DFT results

the potassium sodium neptunium selenide KNaNpSe₃ [P2₁/m] was studied in r2SCAN+rVV10, where its electrons per atom (filled shells, K 3p) equals 6.0, its band centre from the valence band top (filled shells, K 3p) equals -13.18 eV, its electrons per atom (filled shells, Np 6d) equals 2.3, its electrons per atom (filled shells, Np 5f) equals 3.9, its band centre from the valence band top (filled shells, Np 5f) equals -0.88 eV and its electrons per atom (filled shells, Se 4p) equals 4.7. the Sr-Ni-Rh-Ga compound SrNiRhGa₂ [I4̄m2] was studied in r²SCAN, where its quadrupole coupling size (Ga) equals 12.3 MHz and its highest NQR line (Ga) equals 6.84 MHz. WTe2I [Pmmn] was studied in r2SCAN+rVV10, where its electrons per atom (filled shells, W 5d) equals 5.1, its band centre from the Fermi level (filled shells, W 5d) equals -2.55 eV, its electrons per atom (filled shells, Te 5s) equals 1.8, its band centre from the Fermi level (filled shells, Te 5s) equals -11.22 eV, its electrons per atom (filled shells, Te 5p) equals 4.1 and its band centre from the Fermi level (filled shells, Te 5p) equals -3.03 eV. Within r²SCAN, the Pd-Au-Sn compound Pd₅AuSn₄ [Immm] is found to have an interband ε2 (0.5 eV) of 92, an interband ε2 (0.75 eV) of 51, an interband ε2 (1 eV) of 31, an interband ε2 (1.25 eV) of 25, an interband ε2 (1.5 eV) of 20 and an interband ε2 (2 eV) of 14. Within r2SCAN+rVV10, the rubidium sodium uranium telluride Rb₃NaU₂Te₆ [C2/m] is found to have a net magnetic moment of 0.33 μB/atom. the cadmium gallium aluminum sulfide CdGaAlS₄ [I4̄] was studied in r2SCAN shifted to the HSE06 gap, where its onset of direct absorption at 1 per μm equals 3.60 eV, its calculated onset above band gap equals 0.03 eV, its onset of direct absorption at 10 per μm equals 4.41 eV, its direct absorption at 589 nm equals 0.00 per μm and its efficiency of an ideal solar cell 0.5 μm thick by direct absorption equals 0.9 %. the hafnium titanium silver nitride HfTi₂AgN [P4/mmm] was studied in r²SCAN, where its interband ε2 (0.5 eV) equals 28, its interband ε2 (0.75 eV) equals 18, its interband ε2 (1 eV) equals 31, its interband ε2 (1.25 eV) equals 28, its interband ε2 (1.5 eV) equals 26 and its interband ε2 (2 eV) equals 20. Within r²SCAN, the titanium oxide Ti₆O [P3̄1m] is found to have a states at the Fermi level per eV per atom of its element (Ti 3d) of 0.68 and a states at the Fermi level per eV per atom of its element (O 2p) of 0.015.